WSSe, 2D form by HSE06@PBE => computed bandgap energy 2.28 eV
Sb2SSeTe, 2D form, bilayer, 180° twist, Te on top of Sb by r2SCAN+D3(BJ) => computed bandgap energy 0.47 eV